Simulation summary

| Crystal | System | Method | Remark | Theoretical mean energy of the second-lowest majority-spin Re d gap level relative to the VBM [eV] | Theoretical bottom of the second-lowest majority-spin Re d level in the gap (above the valence band edge) [eV] | Theoretical top of the second-lowest majority-spin Re d level in the gap (above the valence band edge) [eV] | Filling of the second-lowest in-gap Re d level (majority spin) [%] | Share on Re of the second-lowest majority-spin Re d level in the gap [%] |
|---|---|---|---|---|---|---|---|---|
| R3m InGaZnO4 with 11.1% of the Zn atoms replaced by Re (1.4×10²¹ cm⁻³) | crystal with Ga and Zn in separate layers, neutral periodic doping, lattice not relaxed after doping (undoped r2SCAN), site symmetry 1, without SOC | HSE06 on r2SCAN geometries | not checked against measurements; another form is close in energy, and other methods may prefer it | 1.51 | 1.50 | 1.52 | 100 | 67 |